Within PET-OMAD-S (machine-learned potential), MoTa6 (No. 139) (at 6 GPa) is found to have a V/N of 16.8 Å³/atom.